Simulation summary

α-elemental tin (Fd3̄m), (110) surface, 4.7 Å slab, dangling bonds saturated with H by DFT (PBE) → γ (relative to bulk and molecular H₂) 0.428 J/m²
c-elemental silicon, (111) surface, 12.6 Å slab, dangling bonds saturated with H by TPSS (remark: doubtful: it includes the strain energy of another functional's geometry) → γ (relative to bulk and molecular H₂) 0.034 J/m²
4H-germanium, (0001) surface, 19.7 Å slab, dangling bonds saturated with H by vdW-DF-C09 (remark: doubtful: it includes the strain energy of another functional's geometry) → γ (relative to bulk and molecular H₂) 0.332 J/m²
SnSi3 (Fmm2), (010) surface, 14.5 Å film, hydrogen-capped by PET-MAD-S 1.6 (machine-learned potential) → γ (relative to bulk and molecular H₂) 0.383 J/m²